{"formula": "reaction Rh(CH2CHCHCH2)(Cp)* → Rh(cyclo[CCHCHCHCH])(CH2CHCHCH2)* + H* on Rh(211) precovered with 7.9 NH per nm²", "case": "periodic surface cell of 1.78 square nanometres", "xc": "rev-vdW-DF2", "d(C–H) at the transition state for the bond being cleaved [Å]": 1.70, "ν_imag of the transition state (magnitude, slab frozen) [1/cm]": 657, "net Bader charge of the adsorbate at the transition state [e]": -0.42, "zero-point energy correction to the forward activation energy [eV]": -0.21}
{"formula": "reaction Cu(hfac)(cod)* → Cu(cyclo[CH2CH2CHCHCH2CHCHCH])(hfac)* + H* on Al-terminated θ-CuAl2(001) precovered with 13.7 H per nm²", "case": "1.83 nm² cell, cod: 1,5-cyclooctadiene, hfac: hexafluoroacetylacetonate", "xc": "rev-vdW-DF2", "remark": "the surface itself rearranges; the layer rearranges into a higher form than its reference, and a lower one may exist; may include a further rebuilding of the surface", "d(C–H) at the transition state for the bond being cleaved [Å]": 1.85, "ν_imag of the transition state (magnitude, slab frozen) [1/cm]": 530, "zero-point energy correction to the forward activation energy [eV]": -0.21}
{"formula": "CF₂C(O)CHC(CF₃)O* → CF₂C(O)CC(CF₃)O* + H* step on the (001) face of Al/Cu-terminated η2-CuAl, indexed with b < c < a", "xc": "rev-vdW-DF2", "d(C–H) at the transition state for the bond being cleaved [Å]": 1.62, "ν_imag of the transition state (magnitude, slab frozen) [1/cm]": 1132, "net Bader charge of the adsorbate at the transition state [e]": -2.39, "zero-point energy correction to the forward activation energy [eV]": -0.19}
{"formula": "surface reaction Zr(C₂H₅)Br₃* → Zr(C₂H₄)Br₃* + H* on aluminum-terminated D023-ZrAl₃(110)", "xc": "rev-vdW-DF2", "remark": "the barrier may be too low, as DFT didn't follow the whole path", "d(C–H) at the transition state for the bond being cleaved [Å]": 1.57, "ν_imag of the transition state (magnitude, slab frozen) [1/cm]": 601, "net Bader charge of the adsorbate at the transition state [e]": -1.22, "zero-point energy correction to the forward activation energy [eV]": -0.12}
{"formula": "the reaction CpH* → (Cp)* + H* on Al-terminated Ni2Al3(10-11)", "xc": "rev-vdW-DF2", "d(C–H) at the transition state for the bond being cleaved [Å]": 1.67, "ν_imag of the transition state (magnitude, slab frozen) [1/cm]": 675, "net Bader charge of the adsorbate at the transition state [e]": -1.48, "zero-point energy correction to the forward activation energy [eV]": -0.16}
{"formula": "reaction Ir(hfac)(CO)2* + O* → Ir(CF3C(O)CC(CF3)O)(CO)2* + OH* on Ir(100)", "case": "hfac: hexafluoroacetylacetonate", "xc": "rev-vdW-DF2", "d(C–H) at the transition state for the bond being cleaved [Å]": 1.52, "dTS(H-O), forming bond [Å]": 1.20, "ν_imag of the transition state (magnitude, slab frozen) [1/cm]": 1390, "net Bader charge of the adsorbate at the transition state [e]": -1.31, "zero-point energy correction to the forward activation energy [eV]": -0.17}
{"formula": "reaction CH₃CH(CH₃)OH* → CH₃C(CH₃)OH* + H* on Mo(110) with 1.1 toluene per nm² preadsorbed", "case": "periodic surface cell of 1.75 square nanometres", "xc": "rev-vdW-DF2", "d(C–H) at the transition state for the bond being cleaved [Å]": 1.51, "ν_imag of the transition state (magnitude, slab frozen) [1/cm]": 1057, "net Bader charge of the adsorbate at the transition state [e]": -0.41, "zero-point energy correction to the forward activation energy [eV]": -0.18}
{"formula": "reaction Ru(C2H5)Cp(CO)2* + O* → Ru(C2H4)Cp(CO)2* + OH* on Ru(0001) precovered with 7.5 O per nm²", "case": "periodic surface cell of 1.59 square nanometres", "xc": "rev-vdW-DF2", "d(C–H) at the transition state for the bond being cleaved [Å]": 1.55, "dTS(H-O), forming bond [Å]": 1.12, "ν_imag of the transition state (magnitude, slab frozen) [1/cm]": 834, "zero-point energy correction to the forward activation energy [eV]": -0.26}